Calculated properties

Cs6GaSb3 [P21/m]; HSE06+D3; net magnetic moment μ: 0.00 μ_B/atom